DFT results

When orthorhombic RuB<sub>2</sub> is calculated with DFT-r2SCAN, the longest B–X distance (X = first-shell neighbor) is 1.882 Å.

We ran r2SCAN+D3(BJ)-ATM on CdZn3O4 in R3m and found that its enthalpy of formation is -1.48 eV/atom.

We ran OFR2 on Ir1 Rh1 Ta1 Zn1 in I-4m2 (+1.5% axial strain along [001] at fixed cross-section) and found that its N(E) within ~0.2 eV of E<sub>F</sub> is 0.312 states/eV per atom, its Fermi-surface average of v<sub>F</sub> is 6.946 10⁵ m/s, its elastic strain energy is 3.493 meV atom⁻¹ and its uniaxial stress (tension positive) is 5.239 GPa.

When Cd2 Hg3 Se8 Zn3 in P3m1 (lattice parameters set to Cd<sub>2</sub>Hg<sub>3</sub>Zn<sub>3</sub>S<sub>8</sub> values) is calculated with B1WC, the calculated smallest direct gap is 0.908 eV.

When In2 N3 Sc1 in Imm2 is calculated with DFT-PBEsol, the lowest optical-branch frequency at the BZ center (negative for an imaginary mode) is 105.4 cm^-1.

We ran DFT-HSE06 on Nb3 Ta2 V1 in R-3m (remark: without LO-TO splitting) and found that its highest-frequency Γ mode without LO–TO splitting is 353 cm^-1.

When C3 Ti2 W1 in Amm2 is calculated with DFT-HSE06 (remark: doubtful: it includes the strain energy of another functional's geometry), the enthalpy of formation is -0.13 eV/atom.

When NaCl-type LaO (under biaxial strain of +1.5% in the (001) plane) is calculated with DFT-r2SCAN (remark: doubtful), the bulk resistivity at room temperature is 42.6 μΩ·cm. Experiment gives unstrained LaO (NaCl type, Fm-3m) a resistivity of 270 μΩ cm (300 K).